tetragonal La4YCu5 (P4/mmm, #123) by HSE06 -> calculated E_gap 0.0 eV
cubic Ra2YOsO6 (Fm-3m, #225), S_O, on 1 of 18 sublattice sites by r2SCAN (remark: not the ground state) -> unit cell dimension a 8.568 angstrom, average distance from the impurity site to its closest neighbour 2.287 angstrom, volume change per atom 3.810 %
rhombohedral Ti5Ta3C4 (R3m, #160), neutral Vac_C (next to 2 Ta and 4 Ti), supercell size: 24 atoms by r2SCAN -> mean outward relaxation of the nearest neighbours around the defect 0.028 angstrom, maximum host-atom displacement 0.075 angstrom
monoclinic Au6In2Sn (C2/m, #12), (100) slab, film 6.5 angstroms in thickness by HISS -> average DOS within approximately ±0.2 eV of the Fermi level 0.317 states/eV per atom
hexagonal GdCd3 (P63/mmc, #194), (10-10) slab, film 11.4 angstroms in thickness by HSEsol (remark: doubtful: it includes the strain energy of another functional's geometry) -> surface energy σ 1.1 J/m2
rhombohedral Sc4Pd2CuIn (R-3m, #166), (10-10) slab, film 4.1 angstroms in thickness by HSE12 (remark: doubtful: it includes the strain energy of another functional's geometry) -> surface energy σ 1.4 J/m2
rhombohedral PtAgBi2O6 (R3, #146), neutral Vac_O (3-fold site), supercell size: 30 atoms by r2SCAN (remark: doubtful: the average over energy may be far from the value at the Fermi level itself, and can even change the other way) -> average DOS within approximately ±0.4 eV of the Fermi level 0.342 states/eV per atom
orthorhombic TaSbO5 (Pmc21, #26) by PBEsol -> conduction-band effective mass 0.47 m0
hexagonal Y6NiSb2 (P-62m, #189), neutral Y_i, supercell size: 27 atoms by HISS (remark: doubtful) -> total magnetic moment per cell 6.258 Bohr magnetons
cubic La3TlC (Pm-3m, #221) by HSEsol -> average DOS within approximately ±0.4 eV of the Fermi level 0.489 states/eV per atom
Mg2NbAs3 (Cmc21) by LDA (remark: doubtful: it includes the strain energy of another functional's geometry) -> heat of formation -0.3 eV per atom
tetragonal Zr2TiNi (P4mm, #99), (110) slab, film 6.5 angstroms in thickness by AM05 -> work function Φ 2.9 eV
tetragonal Ba2IrPtGe (P4/nmm, #129), Ga_Ge, 12.5% Ga substitution by r²SCAN+SOC -> average DOS within approximately ±0.4 eV of the Fermi level 0.368 states/eV per atom
hexagonal TiCoAl (P63/mmc, #194), (10-10) slab, film 7.2 angstroms in thickness by HSE06 -> work function Φ 3.2 eV
tetragonal Mo2VO6 (P42/mnm, #136), (001) slab, film 16.6 angstroms in thickness by r2SCAN (remark: doubtful: the cell's symmetry or starting geometry may have kept it from a lower structure) -> total magnetic moment per atom 0.1 μB per atom
Nb3Ru, (010) film, about 9 Å thick ({110} on the underlying cubic axes) by r2SCAN -> average DOS within approximately ±0.2 eV of the Fermi level 0.806 states/eV per atom